[LDA] Co, (111)-oriented film, thickness ≈ 8 Å, Rh substituted for the outermost Co: magnetization M = 1.07 Bohr magnetons per atom
[PBE] TiS, (10-10) film, about 8 Å thick, with Se for the outermost S: magnetization M = 0.27 Bohr magnetons per atom
[PBE] (0001) SnMn3 surface [P6_3/mmc, no. 194], 4.2 Å thick layer: magnetization M = 2.07 Bohr magnetons per atom
[LDA] Ni4CdZnO8 [F-43m, no. 216]: magnetization M = 0.26 Bohr magnetons per atom